crystal  space group  system  theory  result
SrB₆  Pm3̄m  fixed LaB₆ cell  PET-OMAD-S (machine-learned potential)  wavenumber of the lowest-lying optical phonon at the Brillouin zone centre (negative if imaginary) 215.2 cm^-1
Sn₃Ge₂Si  P3m1  -  DFT (LDA)  formation energy 0.12 eV/atom